- amorphous 1:4:1 indium-gallium-zinc oxide, Ga atom (neighbours O at 1.82, 1.84 and 1.85 Å; nearest metal Zn at 3.04 Å; 1.84 Å from the defect) with the most spin in its sphere at an O vacancy (charge +1; the missing O was bonded to 3 Ga; nearest metals Ga at 1.8 Å, Ga at 2.0 Å, Ga at 2.2 Å, Zn at 2.9 Å and Ga at 2.9 Å): HSE06 on r2SCAN geometries (remark: a learned potential made the glass; it may ionize in a larger cell; this form is never the stable one in HSE06) s-projected atomic spin population (PAW sphere) 0.105 electrons, α minus β p-electron population in the atom's PAW sphere 0.095 electrons, d-orbital spin population in the atom's PAW sphere 0.009 electrons
- amorphous GaZnO_x (Ga/Zn = 2/1), Ga atom (neighbours O at 1.82, 1.85, 1.89 and 1.96 Å; nearest metal Zn at 2.87 Å; 1.78 Å from the defect) at an O vacancy (charge +1; the missing O was bonded to 3 Ga; nearest metals Ga at 1.6 Å, Ga at 1.8 Å, Ga at 1.9 Å, Ga at 3.3 Å and Zn at 3.5 Å): r2SCAN (remark: a learned potential made the glass; it may ionize in a larger cell; this form is never the stable one in HSE06) s-projected atomic spin population (PAW sphere) 0.008 electrons, α minus β p-electron population in the atom's PAW sphere 0.001 electrons, d-orbital spin population in the atom's PAW sphere 0.001 electrons
- amorphous InZnO_x (In/Zn = 1/2), O atom (neighbours Zn at 1.91 Å (which has 3 O), Zn at 1.99 Å (4 O), Zn at 2.14 Å (5 O), In at 2.24 Å (4 O); 3.3 Å from the defect) at an O vacancy holding one H (charge 0; as H on metal; the missing O was bonded to 1 In and 2 Zn; nearest metals Zn at 1.8 Å, Zn at 2.0 Å, In at 2.1 Å, In at 3.2 Å and Zn at 3.3 Å): HSE06 on r2SCAN geometries (remark: a learned potential made the glass; it may ionize in a larger cell; this form is never the stable one in HSE06) s-projected atomic spin population (PAW sphere) 0.012 electrons, α minus β p-electron population in the atom's PAW sphere 0.039 electrons
- amorphous 2:3:1 indium-gallium-zinc oxide, In atom (neighbours O at 2.11, 2.14, 2.31, 2.41 and 2.57 Å; nearest metal Zn at 3.01 Å; 1.86 Å from the defect) with the most spin in its sphere at an O vacancy (charge +1; the missing O was bonded to 2 In, 1 Ga and 1 Zn; nearest metals In at 1.9 Å, Zn at 2.2 Å, In at 2.4 Å, Ga at 2.6 Å and Ga at 3.7 Å): HSE06 on r2SCAN geometries (remark: a learned potential made the glass; it may ionize in a larger cell; this form is never the stable one in HSE06) s-projected atomic spin population (PAW sphere) 0.221 electrons, α minus β p-electron population in the atom's PAW sphere 0.073 electrons, d-orbital spin population in the atom's PAW sphere 0.002 electrons
- amorphous 1:2:1 indium-gallium-zinc oxide, Ga atom (neighbours O at 1.79, 1.80 and 1.86 Å; nearest metal Ga at 3.03 Å; 2.61 Å from the defect) at an O vacancy holding one H (charge 0; as H on metal; the missing O was bonded to 1 In and 2 Ga; nearest metals Ga at 1.9 Å, In at 2.1 Å, Ga at 2.6 Å, Zn at 2.7 Å and In at 3.3 Å): r2SCAN (remark: a learned potential made the glass; this form is never the stable one in HSE06) s-projected atomic spin population (PAW sphere) 0.032 electrons, α minus β p-electron population in the atom's PAW sphere 0.057 electrons, d-orbital spin population in the atom's PAW sphere 0.013 electrons
- InGaZnO4 (amorphous, quench rate = 3 K/ps), Zn atom (neighbours O at 1.85, 1.91 and 2.00 Å; nearest metal Ga at 2.87 Å; 1.99 Å from the defect) at an O vacancy (charge +1; the missing O was bonded to 2 In, 1 Ga and 1 Zn; nearest metals Ga at 1.6 Å, Zn at 2.0 Å, In at 2.1 Å, In at 2.5 Å and Zn at 3.3 Å): LAK on r2SCAN geometries (remark: a learned potential made the glass; this form is never the stable one in HSE06) s-projected atomic spin population (PAW sphere) 0.008 electrons, α minus β p-electron population in the atom's PAW sphere 0.034 electrons, d-orbital spin population in the atom's PAW sphere 0.020 electrons
- amorphous In-Ga oxide (In:Ga = 1:5), Ga atom (neighbours O at 1.86, 1.92 and 1.94 Å; nearest metal Ga at 3.09 Å; 1.55 Å from the defect) with the most spin in its sphere at an O vacancy (charge +1; the missing O was bonded to 1 In and 2 Ga; nearest metals Ga at 1.5 Å, Ga at 2.5 Å, In at 2.6 Å, In at 3.4 Å and Ga at 3.6 Å): r2SCAN (remark: a learned potential made the glass; this form is never the stable one in HSE06) s-projected atomic spin population (PAW sphere) 0.166 electrons, α minus β p-electron population in the atom's PAW sphere 0.111 electrons, d-orbital spin population in the atom's PAW sphere 0.004 electrons
- amorphous In-Ga-Zn oxide (In:Ga:Zn = 1:3:6), Zn atom (neighbours O at 1.90, 1.93, 1.99 and 2.06 Å; nearest metal Ga at 2.71 Å; 4.25 Å from the defect) at an O vacancy (charge +1; the missing O was bonded to 2 Ga and 2 Zn; nearest metals Ga at 1.9 Å, Zn at 2.4 Å, Zn at 2.4 Å, Ga at 2.7 Å and Ga at 3.5 Å): HSE06 on r2SCAN geometries (remark: a learned potential made the glass; this form is never the stable one in HSE06) s-projected atomic spin population (PAW sphere) 0.001 electrons, α minus β p-electron population in the atom's PAW sphere 0.001 electrons, d-orbital spin population in the atom's PAW sphere 0.001 electrons
- amorphous InGaO_x (In/Ga = 1/2), Ga atom (neighbours O at 1.88, 1.94, 2.11 and 2.12 Å; nearest metal Ga at 2.87 Å; 1.88 Å from the defect) with the most spin in its sphere at an O vacancy (charge +1; the missing O was bonded to 2 In and 1 Ga; nearest metals Ga at 1.9 Å, In at 2.7 Å, Ga at 3.0 Å, Ga at 3.2 Å and In at 3.2 Å): HSE06 on r2SCAN geometries (remark: a learned potential made the glass; it may ionize in a larger cell; this form is never the stable one in HSE06) s-projected atomic spin population (PAW sphere) 0.206 electrons, α minus β p-electron population in the atom's PAW sphere 0.117 electrons, d-orbital spin population in the atom's PAW sphere 0.000 electrons
- amorphous GaZnO_x (Ga/Zn = 1/5), Zn atom (neighbours O at 1.91, 2.01, 2.03 and 2.06 Å; nearest metal Zn at 2.74 Å; 5.19 Å from the defect) at an O vacancy (charge +1; the missing O was bonded to 4 Zn; nearest metals Zn at 1.6 Å, Zn at 2.1 Å, Zn at 2.7 Å, Zn at 2.7 Å and Ga at 3.2 Å): HSE06 on r2SCAN geometries (remark: a learned potential made the glass; this form is never the stable one in HSE06) s-projected atomic spin population (PAW sphere) 0.002 electrons, α minus β p-electron population in the atom's PAW sphere 0.001 electrons, d-orbital spin population in the atom's PAW sphere 0.001 electrons
- amorphous InZnO_x (In/Zn = 2/1), O atom (neighbours In at 2.13 Å (which has 6 O), In at 2.13 Å (4 O), In at 2.14 Å (6 O), In at 2.31 Å (6 O); 3.58 Å from the defect) at an O vacancy (charge +1; the missing O was bonded to 4 In; nearest metals In at 2.0 Å, In at 2.3 Å, In at 2.4 Å, In at 2.8 Å and Zn at 3.7 Å): r2SCAN (remark: a learned potential made the glass; the structure isn't a minimum in HSE06; it may ionize in a larger cell; this form is never the stable one in HSE06) s-projected atomic spin population (PAW sphere) 0.004 electrons, α minus β p-electron population in the atom's PAW sphere 0.032 electrons
- Ga2O3 in the amorphous phase, Ga atom (neighbours O at 1.89, 1.90, 1.93, 1.96 and 1.99 Å; nearest metal Ga at 2.94 Å; 4.72 Å from the defect) at an O vacancy (charge +1; the missing O was bonded to 3 Ga; nearest metals Ga at 1.7 Å, Ga at 1.9 Å, Ga at 2.5 Å, Ga at 3.0 Å and Ga at 3.5 Å): HSE06 on r2SCAN geometries (remark: a learned potential made the glass; this form is never the stable one in HSE06) s-projected atomic spin population (PAW sphere) 0.003 electrons, α minus β p-electron population in the atom's PAW sphere 0.003 electrons, d-orbital spin population in the atom's PAW sphere 0.002 electrons